| Compound | Space group | Functional | Remark | Highest optical phonon frequency at Γ [1/cm] |
|---|---|---|---|---|
| PdSr2Ge2 | No. 12 | PBEsol | without LO-TO splitting | 240 |
| NbTa2ZrN4 | No. 187 | SevenNet-l3i5 (machine-learned potential) | without LO-TO splitting | 705 |
| AlNi2Pt6 | No. 12 | PBEsol | without LO-TO splitting | 335 |
| Al2Cu2Ca | No. 129 | PBEsol | without LO-TO splitting | 307 |
| Al3Co | No. 136 | EAM (force field) | without LO-TO splitting | 469 |
| CsTlTe | P3m1 | LDA | without LO-TO splitting | 98 |
| VSb3Se8 | No. 166 | rVV10 | without LO-TO splitting | 229 |
| Mo4WNb | No. 35 | MACE-MPA-0 (machine-learned potential) | without LO-TO splitting | 236 |
| SnGaTe | No. 166 | rVV10 | without LO-TO splitting | 218 |
| PtNi2CuAl4 | P4mm | PBEsol | without LO-TO splitting | 371 |
| AlCuCr | No. 129 | SevenNet-l3i5 (machine-learned potential) | without LO-TO splitting | 372 |
| RuCrNbTa | No. 99 | PBEsol | without LO-TO splitting | 287 |
| ordered PbSn2S1.5Se1.5 | No. 164 | MACE-MPA-0 (machine-learned potential) | without LO-TO splitting | 212 |
| Ti2YS4I | No. 123 | PBEsol | without LO-TO splitting | 381 |
| PtSnO4 | No. 12 | SevenNet-l3i5+D3(BJ) (machine-learned potential) | without LO-TO splitting | 560 |
| CaAg2GeSi | I4mm | SevenNet-l3i5 (machine-learned potential) | without LO-TO splitting | 378 |
| Zr2CoNi | P21/m | PBEsol | without LO-TO splitting | 223 |
| Co4MnGe6 | No. 121 | PET-OMat-S (machine-learned potential) | without LO-TO splitting | 338 |
| PbCs2Br4 | No. 12 | PBEsol | without LO-TO splitting | 125 |
| NaF3 | R-3m | PBEsol | without LO-TO splitting | 487 |
| BaCoRhGe2 | I-4m2 | PBEsol | without LO-TO splitting | 286 |
| ordered ZrNi2In0.5Ga0.5 | No. 164 | PBEsol | without LO-TO splitting | 258 |
| Y3GeTe2 | No. 71 | PET-OMat-S (machine-learned potential) | without LO-TO splitting | 198 |
| ZnCuLaMg | No. 216 | PBEsol | without LO-TO splitting | 202 |
| Hf5VRu4 | P4/mmm | PBEsol | not the ground state; doubtful; without LO-TO splitting | 247 |
| CoRuZrSc | No. 99 | MACE-MPA-0 (machine-learned potential) | without LO-TO splitting | 264 |
| LaH2Cl | No. 166 | PET-OMat-S+D3(BJ) (machine-learned potential) | without LO-TO splitting | 1124 |
| Al3NiCoRh | No. 99 | PBEsol | without LO-TO splitting | 397 |
| Ru2ScKO6 | No. 44 | PBEsol | doubtful; without LO-TO splitting | 761 |
| Ag4Au | No. 87 | PBEsol | without LO-TO splitting | 158 |
| AuLaO3 | No. 11 | SevenNet-l3i5 (machine-learned potential) | without LO-TO splitting | 558 |
| AlGa2AsTe3 | No. 8 | PET-OMat-S (machine-learned potential) | without LO-TO splitting | 341 |